First-principles data

compound & symmetry & system & method & formation energy per atom [eV/atom] \\
\hline
NaMnCrO$_4$ & Pnma, orthorhombic & - & r²SCAN+U & -2.1 \\
Ni$_4$Al$_4$Si & P-4c2, tetragonal & without spin polarization & DFT (r2SCAN) & -0.3 \\
Nb4FeSi & P4/mcc & - & DFT (r2SCAN) & -0.3 \\
BaHf$_6$S$_8$ & P-6, hexagonal & - & DFT (r2SCAN) & -1.7 \\
EuNi$_2$Pt$_3$H$_3$ & P6mm, hexagonal & - & DFT (r2SCAN) & -0.4 \\
Ba$_2$CoUO$_6$ & Fm-3m, cubic & - & r²SCAN+U & -3.0 \\
Rh$_3$Se$_8$ & R-3, rhombohedral & - & DFT (r2SCAN) & -0.5 \\
LiCrSiO$_4$ & Cmcm, orthorhombic & - & r²SCAN+U & -2.7 \\
TaNb$_2$Os$_4$Ir & Amm2, orthorhombic & - & DFT (r2SCAN) & -0.3 \\
NaCoNiAs$_2$ & I-4m2, tetragonal & - & DFT (r2SCAN) & -0.3 \\
AgBO2 & P21/c & - & r²SCAN+rVV10 & -1.7 \\
Na$_2$Be$_2$GeSe & Pmm2, orthorhombic & - & r²SCAN+rVV10 & -0.3 \\